Calculated properties

Task: estimate the DFT-r2SCAN result for a Zn atom (bonded to 4 O at 1.96 to 2.06 Å) in low-density amorphous structure of InGaZnO4 at 5.53 grams per cubic centimetre (pristine, quenched model 6) (remark: such values missed their lab check; a learned potential made the glass).
Answer: nuclear quadrupole coupling constant C_Q of ⁶⁷Zn 22.6 MHz and EFG asymmetry parameter η 0.54